Calculations on Ti3Pd4Sb4 [I-42m] with DFT-r2SCAN yield a mean Bader basin volume (Ti) of 11.3 Å³, a mean Bader basin volume (Pd) of 22.3 Å³ and a mean Bader basin volume (Sb) of 27.3 Å³.

With r2SCAN+rVV10, we obtain for HgIn2ZrBr6 [R3] a mean Bader basin volume (Hg) of 46.8 Å³, a mean Bader basin volume (In) of 29.9 Å³, a mean Bader basin volume (Zr) of 12.8 Å³ and a mean Bader basin volume (Br) of 38.4 Å³.

Calculations on Cu3ZrSe4 [Amm2] with DFT-r2SCAN yield a mean Bader basin volume (Cu) of 14.5 Å³, a mean Bader basin volume (Zr) of 13.7 Å³ and a mean Bader basin volume (Se) of 27.3 Å³.

With r2SCAN+rVV10, we obtain for GaAlS3 [Cmc21] a mean Bader basin volume (Ga) of 12.2 Å³, a mean Bader basin volume (Al) of 4.8 Å³ and a mean Bader basin volume (S) of 26.9 Å³.

With r2SCAN+rVV10, we obtain for C4H16N10O6Se [P-1] a mean Bader basin volume (C) of 4.4 Å³, a mean Bader basin volume (H) of 2.4 Å³, a mean Bader basin volume (O) of 18.1 Å³, a mean Bader basin volume (N) of 15.2 Å³ and a mean Bader basin volume (Se) of 8.4 Å³.

With DFT-r2SCAN, we obtain for BaSr2(PO4)2 [R-3m] a mean Bader basin volume (Ba) of 21.8 Å³, a mean Bader basin volume (Sr) of 16.2 Å³, a mean Bader basin volume (P) of 2.8 Å³ and a mean Bader basin volume (O) of 14.2 Å³.

Calculations on La2Ir2Al3 [C2/m] with DFT-r2SCAN yield a mean Bader basin volume (La) of 22.9 Å³, a mean Bader basin volume (Ir) of 33.5 Å³ and a mean Bader basin volume (Al) of 11.3 Å³.

With DFT-r2SCAN, we obtain for TaPd6Ga [P4/mmm] a mean Bader basin volume (Ta) of 12.6 Å³, a mean Bader basin volume (Pd) of 15.7 Å³ and a mean Bader basin volume (Ga) of 12.6 Å³.

Calculations on Sc3Ir4Zn [P4/mmm] with DFT-r2SCAN yield a mean Bader basin volume (Sc) of 9.3 Å³, a mean Bader basin volume (Ir) of 22.0 Å³ and a mean Bader basin volume (Zn) of 10.4 Å³.

With r2SCAN+rVV10, we obtain for C14H13BrCl2N2O2PtS [P-1] a mean Bader basin volume (Br) of 38.9 Å³ and a mean Bader basin volume (Cl) of 32.2 Å³.

With DFT-r2SCAN, we obtain for Cu6Au5Ge [Immm] a mean Bader basin volume (Cu) of 11.0 Å³, a mean Bader basin volume (Au) of 18.3 Å³ and a mean Bader basin volume (Ge) of 14.9 Å³.

With DFT-r2SCAN, we obtain for Nb4CoAs [P4/mcc] a mean Bader basin volume (Nb) of 16.3 Å³, a mean Bader basin volume (Co) of 14.5 Å³ and a mean Bader basin volume (As) of 18.2 Å³.

With DFT-r2SCAN, we obtain for ScCuAs2 [P4/nmm] a mean Bader basin volume (Sc) of 11.0 Å³, a mean Bader basin volume (Cu) of 12.6 Å³ and a mean Bader basin volume (As) of 21.9 Å³.

With DFT-r2SCAN, we obtain for Pd5PtGa2 [Pbam] a mean Bader basin volume (Pd) of 15.3 Å³, a mean Bader basin volume (Pt) of 17.8 Å³ and a mean Bader basin volume (Ga) of 11.6 Å³.

Calculations on SrAg2Se2 [R-3m] with DFT-r2SCAN yield a mean Bader basin volume (Ag) of 20.4 Å³, a mean Bader basin volume (Sr) of 18.8 Å³ and a mean Bader basin volume (Se) of 30.3 Å³.

Calculations on Ta3V2Ge3 [P63/mcm] with DFT-r2SCAN yield a mean Bader basin volume (Ta) of 15.9 Å³, a mean Bader basin volume (V) of 10.6 Å³ and a mean Bader basin volume (Ge) of 17.8 Å³.